compound, case, functional, remark, 0 K thermochemical limit for the reaction [eV]
gas-phase ion-pair formation e⁻ + BMeF → BMe⁺ + F⁻ + e⁻, -, PBE0-D3(BJ)//ωB97X-D3(BJ), not checked against measurements, 11.46
electron-induced loss of a singly charged oxygen cation from gas-phase AsO2 leaving neutral AsO and 2 free electrons, -, r2SCAN-D4//ωB97X-D3(BJ), not checked against measurements, 17.61
the gas-phase dissociative ionization e⁻ + Hf(NMe2)2(OH)2 → Hf(NMe2)2(OH)⁺ + OH + 2 e⁻, -, ωB97M-V//ωB97X-D3(BJ), not checked against measurements, 11.31
dissociative attachment of an electron to an isolated BH3(thf) molecule to give atomic hydrogen and a BH2(thf)⁻ anion made up of loosely bound fragments, thf: tetrahydrofuran, CCSD(T)//ωB97X-D3(BJ), not checked against measurements; a ground state's spin is unsure, 4.78
gas-phase dissociative electron attachment e⁻ + Pd(allyl)H → Pd(allyl) + H⁻, -, PBE0-D3(BJ)//ωB97X-D3(BJ), not checked against measurements, 2.07
gas-phase dissociative electron attachment e⁻ + GaMe(O2CH) → Ga(O2CH) + CH3⁻, -, B2GP-PLYP-D3(BJ)//ωB97X-D3(BJ), not checked against measurements, 1.07
the gas-phase dissociative electron attachment e⁻ + SnMe3(O2CH) → SnMe3⁻ + O2CH, -, PBE0-D3(BJ)//ωB97X-D3(BJ), not checked against measurements, 2.60
gas-phase dissociative electron attachment e⁻ + RuCpH → RuH⁻ + Cp, -, ωB97M-V//ωB97X-D3(BJ), not checked against measurements; spin-contaminated, 3.09
the gas-phase dissociative ionization e⁻ + Zr(OEt) → Zr + OEt⁺ (rearranged) + 2 e⁻, -, ωB97M-V//ωB97X-D3(BJ), not checked against measurements; an atom's spin-orbit lowering may be too small, 10.99
gas-phase ion-pair formation e⁻ + MeNHNH2 → CH3NNH2⁺ + H⁻ + e⁻, parent molecule: methylhydrazine, B2GP-PLYP-D3(BJ)//ωB97X-D3(BJ), not checked against measurements, 9.73
the gas-phase dissociative electron attachment e⁻ + SiH2Cl → SiHCl⁻ + H, -, ωB97M-V//ωB97X-D3(BJ), not checked against measurements, 1.32
gas-phase dissociative electron attachment e⁻ + ZrCpCl2 → ZrCpCl + Cl⁻, -, ωB97M-V//ωB97X-D3(BJ), not checked against measurements, 1.59
"dissociative attachment of a free electron to WHCl2 (gas phase, products WCl2⁻ and H)", -, r2SCAN-D4//ωB97X-D3(BJ), not checked against measurements; a ground state's spin is unsure, 1.31
electron-induced loss of a singly charged chlorine cation from gas-phase TiFCl leaving neutral TiF and 2 free electrons, -, CCSD(T)//ωB97X-D3(BJ), not checked against measurements, 17.98
electron-induced dipolar dissociation of gaseous SbO2Cl into Cl⁻ and SbO2⁺, -, B2GP-PLYP-D3(BJ)//ωB97X-D3(BJ), not checked against measurements; a ground state's spin is unsure, 9.34
the gas-phase ion-pair formation e⁻ + IrOF2 → IrF2⁺ + O⁻ + e⁻, -, ωB97M-V//ωB97X-D3(BJ), not checked against measurements, 13.08
gas-phase dissociative electron attachment e⁻ + Sn(OtBu)4 → Sn(OtBu)3⁻ + OtBu, -, r2SCAN-D4//ωB97X-D3(BJ), not checked against measurements, 0.24
gas-phase ion-pair formation e⁻ + V(iPr)Cl3 → V(iPr)Cl2⁺ + Cl⁻ + e⁻, -, B2GP-PLYP-D3(BJ)//ωB97X-D3(BJ), not checked against measurements; spin-contaminated, 7.88
gas-phase dissociative ionization e⁻ + NHtBu → (CH3)2CNH⁺ + CH3 + 2 e⁻, parent molecule: tert-butylaminyl radical, r2SCAN-D4//ωB97X-D3(BJ), not checked against measurements, 9.34
gas-phase dissociative ionization e⁻ + IrCp(CNMe) → Ir(CNMe) + Cp⁺ + 2 e⁻, CNMe: methyl isocyanide, r2SCAN-D4//ωB97X-D3(BJ), not checked against measurements; a ground state's spin is unsure, 11.36
gas-phase ion-pair formation e⁻ + Si(OMe)2(OEt) → Si(OMe)2⁺ + OEt⁻ + e⁻, -, r2SCAN-D4//ωB97X-D3(BJ), not checked against measurements, 9.64
the gas-phase dissociative electron attachment e⁻ + CF2=CFCH=CH2 → CH2CHCFCF⁻ + F, "parent molecule: 1,1,2-trifluoro-1,3-butadiene", PBE0-D3(BJ)//ωB97X-D3(BJ), not checked against measurements, 3.27
gas-phase dissociative ionization e⁻ + GeEt4 → GeEt3 + C2H5⁺ + 2 e⁻, -, ωB97M-V//ωB97X-D3(BJ), not checked against measurements, 11.27
electron-induced dipolar dissociation of gaseous SiF2BrI into F⁻ and SiFBrI⁺, -, B2GP-PLYP-D3(BJ)//ωB97X-D3(BJ), not checked against measurements, 10.78